transition-state theory on optB88-vdW//r2SCAN+rVV10 (no better than guessing on published processes) predicts that the initial uptake of HfCl4 after the inhibitor thiophene (100 Pa; a layer with a one-molecule gap in each cell wherever it stays) on clean W(110) vs. a-Si3N4, σ(NH2) = 4.3 nm⁻², σ(NH) = 4.3 nm⁻² (precursor at 10 Pa) (remark: r2SCAN+rVV10 missed its lab check on sticking probabilities; first steps on ideal surfaces, not a film's selectivity; one patch of a glass that a learned potential made; the slab has a lower form; this approach missed its lab check on selectivity; uptake on Si3N4 may be too high; uptake on W(110) may be too high) has a log10 of the uptake rate on W(110) over that on Si3N4 (150 °C) of 0.0 and a log10 of the uptake rate on W(110) over that on Si3N4 (250 °C) of 0.0.